DFT results

At the OFR2 level, Ti2Co4ZnAl [P4/mmm] shows a density of states N(E) averaged over approximately E_F ± 0.2 eV of 0.568 states/eV per atom.
At the vdW-DF2 level, Te3Ti [P4/mmm, #123] ((110) plane strained biaxially by +2%, remaining dimensions unchanged) shows a density of states N(E) averaged over approximately E_F ± 0.2 eV of 0.771 states/eV per atom, a ⟨v_F⟩ of 5.188 10⁵ m/s, a spin polarization around the Fermi energy of 61.89 % and a highest spin moment of any atom of 1.964 Bohr magnetons.
At the r2SCAN meta-GGA level, NbS3Te3W2 [Cm, #8] shows a density of states N(E) averaged over approximately E_F ± 0.2 eV of 0.371 states/eV per atom.
According to PBEsol+SOC, Cu7V [Fm-3m, #225] has a density of states N(E) averaged over approximately E_F ± 0.2 eV of 0.633 states/eV per atom, a highest spin moment of any atom of 2.071 Bohr magnetons and a maximum absolute local orbital moment of 0.018 Bohr magnetons.